DFT results

crystal; symmetry; system; functional; remark; result
Ti5Si3; P63/mcm; interstitial Cu; PBEsol on r2SCAN geometries; not checked against measurements; Cu defect formation energy (reference: elemental bulk Cu) 1.26 eV
CF/CoSi2(111) adsorption system, bare substrate with Si-Co-Si trilayer termination; -; associative (non-dissociative) adsorption at 0.91 nm⁻²; RPBE; "at best metastable, as a reacted form is lower in r2SCAN+rVV10; a bond of the surface opens"; shortest bond from adsorbate C to surface Si 2.00 angstrom
NEt3 adsorbed on amorphous SiO2 with 2.1 OSiMe3 and 2.1 OH per nm²; -; associative (non-dissociative) adsorption at 0.69 nm⁻²; RPBE-D3//r2SCAN+rVV10; "not checked against measurements; one small patch, and a learned potential made the glass; the surface is metastable, as it has a lower form"; adsorption energy, negative when adsorption is favourable -0.58 eV
bare Co(0001); -; "reaction MoO2Cl2 → MoO2Cl* + Cl* at a full inhibitor layer of ethanol (bound by EtOH → C2H5O* + ½ H2; 5.4 per nm²), 1.47 nm² cell"; rev-vdW-DF2//r2SCAN+rVV10; "not checked against measurements; the inhibitors move aside, over an unknown barrier"; final-state energy with products adsorbed, relative to reactants at infinite separation -0.93 eV
HCl-induced splitting of GaCl2(H2O)-SbH2 (GaSb model cluster) at its Ga–Sb bond under aqueous conditions; -; with 3 extra waters treated explicitly, 1 mol L⁻¹ preassembled etchant, metal first coordinates the incoming group; ωB97M-V/SMD//B3LYP-D4; "this method missed its lab check; includes the metal's uptake of water; the metal may hold too few waters"; "relative Gibbs energy of the pre-reactive complex (25 °C, separated reactants as zero) 8.1 kJ mol⁻¹; ΔG‡ of the first step (concerted Ga–Cl formation and Ga–O cleavage) measured from the separated reactants at 25 °C 37.1 kJ mol⁻¹; free-energy difference at 25 °C (first intermediate, with the bond intact and a non-water entering group attached to the metal, minus separated reactants) -12.1 kJ mol⁻¹; Gibbs free energy of the second transition state (H transfer) relative to the separated reactants at 25 °C 58.3 kJ mol⁻¹; ΔG of the second intermediate vs. separated reactants (bond intact, new ligand other than H2O on the metal, 25 °C) 26.0 kJ mol⁻¹; Gibbs free energy change from the isolated reactants to transition state 3 (gallium–antimony bond scission) at 25 °C 41.8 kJ mol⁻¹"
F occupying the oxygen site in underdense a-InGaZnO4 (ρ = 5.53 g cm⁻³); -; threefold O site in the pristine host, with Ga at 1.85 Å and Zn at 1.87 and 1.97 Å; HSE06 (relaxed in HSE06); "a learned potential made the glass; not checked against measurements; one site in one model; includes a lasting rearrangement of the glass; the glass itself moved as HSE06 relaxed it"; (+1/−1) CTL below the CBM -0.84 eV
model 2 of the a-SiO2/a-InGaZnO4 interface with a nearby O vacancy and added H; -; within non-crystalline SiO2, 5.7 Å from interface no. 1; r²SCAN; "one site in one model; the passivant doesn't stay bonded at the defect; its depth differs with its charge; this method missed its lab check"; "r(O-H) at charge +3 0.975 angstrom; ω_e of the O-H stretch, charge state +3 3500 cm-1; anharmonic ν̃(O–H) stretch, charge state +3 3225 cm-1; harmonic ν̃(O–D) for defect charge +3 2548 cm-1; anharmonic O–D stretching-mode wavenumber (q = +3) 2403 cm-1"
gas-phase dissociative ionization e⁻ + Hf(MeCp)2Me → Hf(MeCp)2⁺ + CH3 + 2 e⁻; -; -; ωB97M-V//ωB97X-D3(BJ); not checked against measurements; reaction threshold energy from thermochemistry at 0 K 8.42 eV
the reaction Ti(N(CH3)2)(Cp)* → Ti(N(CH3)2)* + (Cp)* on N/Ti-terminated TiN(100); -; -; harmonic transition-state theory on r2SCAN+rVV10//rev-vdW-DF2; the same calculation in rev-vdW-DF2 missed its lab check on barriers; "200 °C forward rate constant, log10(k/s⁻¹) -13.5; 300 °C forward rate constant, log10(k/s⁻¹) -8.8; 400 °C forward rate constant, log10(k/s⁻¹) -5.4; common logarithm of the rate constant of the back reaction in s⁻¹ per site, at 300 °C and unit coverages 7.5"
cyclo[CCCH2CH2CCHCHCH2]* → cyclo[CCCH2CHCCHCHCH2]* + H* on Rh(211); -; -; harmonic transition-state theory on rev-vdW-DF2; this method missed its lab check on barriers; "200 °C forward rate constant, log10(k/s⁻¹) 7.7; 300 °C forward rate constant, log10(k/s⁻¹) 8.7; 400 °C forward rate constant, log10(k/s⁻¹) 9.3; common logarithm of the rate constant of the back reaction in s⁻¹ per site, at 300 °C and unit coverages 6.2"
aqueous conversion of [Hf(C5H7O2)(OH)(H2O)4]²⁺ (capped trigonal prismatic, singlet, ligand bound by 2 carbonyl O) to [Hf(C5H7O2)(OH)(H2O)5]²⁺ (dodecahedral, singlet, ligand bound by 2 carbonyl O); -; "balanced by liquid water; ligand, in any protonation state: acetylacetonate"; ωB97M-V/SMD//B3LYP-D4 with 12 explicit outer waters and a learned potential's vibrations; "not checked against measurements; unsure by about 10 kJ/mol"; standard free energy change ΔG° at 25 °C 6.0 kJ mol⁻¹
wurtzite ZnO; P63mc; F on O's site, charge +1, no free-carrier scattering, 1e20 defects/cm³; HSE06 (partly with r2SCAN force constants) + T-matrix and Boltzmann transport; the same calculation in r2SCAN missed its lab check on dopants that give free carriers; "mode-averaged phonon scattering rate at 1.5 THz due solely to defect-induced mass disorder 0.0015 ns⁻¹; mode-averaged phonon scattering rate at 2 THz due solely to defect-induced mass disorder 0.0045 ns⁻¹; mode-averaged phonon scattering rate at 3 THz due solely to defect-induced mass disorder 0.035 ns⁻¹; mode-averaged phonon scattering rate at 4 THz due solely to defect-induced mass disorder 0.035 ns⁻¹"
Si; Fd-3m; Al on Si's site at the intrinsic stacking fault on (111), charge state 0, carrier included as in heavily doped material, relative to the bulk site; r2SCAN (VASP); not checked against measurements; "site energy ΔE in a hexagonal (ABA) stacking environment, 0.4 Å from the central plane of the planar defect -0.136 eV; site energy ΔE in a hexagonal (ABA) stacking environment, 2.8 Å from the central plane of the planar defect -0.096 eV; segregation energy in a cubic-stacked layer 3.6 Å from the fault centre -0.081 eV; segregation energy in a cubic-stacked layer 5.9 Å from the fault centre -0.024 eV; segregation energy in a cubic-stacked layer 9.8 Å from the fault centre -0.005 eV"
Si2ON2; Cmc21; Zn on Si's site; DD-RSH-CAM; "the carriers may be the host's own; a charge may not be stable"; most positive thermodynamically stable charge state 4 e
amorphous indium-zinc oxide (1:1 In:Zn); -; "O atom (bonded to 2 In and 2 Zn; 3.37 Å from the defect) at an O vacancy holding one H (charge +1; as H on metal; the missing O was bonded to 1 In and 3 Zn; nearest metals Zn at 1.9 Å, Zn at 2.0 Å, Zn at 2.1 Å, Zn at 2.7 Å and In at 3.0 Å)"; r²SCAN; "not checked against measurements; a learned potential made the glass; includes a lasting rearrangement of the glass; without the cell's charged background, about 0.2 eV higher per unit of positive charge; with the core hole its sign may differ"; "initial-state O 1s core-level shift (CLS) from the mean O binding energy in the defect-free film 0.01 eV; initial-state ΔBE(O 1s) vs. the same atom without the defect -0.03 eV"
reaction CHI2(g) + e⁻ → CHI⁺(g) + I(g) + 2e⁻; -; -; PBE0-D3(BJ)//ωB97X-D3(BJ); not checked against measurements; reaction threshold energy from thermochemistry at 0 K 11.22 eV